Computed values

Q: What does transition-state theory on r2SCAN+rVV10 give for the reaction Cl* + Hf(OtBu)4 → OtBu* + HfCl(OtBu)3 (Hf(OtBu)4 = tetrakis(tert-butoxo)hafnium) on chlorinated m-HfO2(-111) (2.3 terminal Cl/nm², 6.9 bridging Cl/nm²) (1.31 nm² cell, gas at 10 Pa) (remark: this method missed its lab check on sticking probabilities; a higher saddle may lie on the way; crowded by its periodic images; includes the strain of a crowded layer)?
A: The log10(r_net / s⁻¹) per site at 150 °C, competing reactions neglected is -23.5, the log10(r_net / s⁻¹) per site at 250 °C, competing reactions neglected is -20.3, the log10(r_net / s⁻¹) per site at 350 °C, competing reactions neglected is -18.1 and the log10(r_net / s⁻¹) per site at 450 °C, competing reactions neglected is -16.5.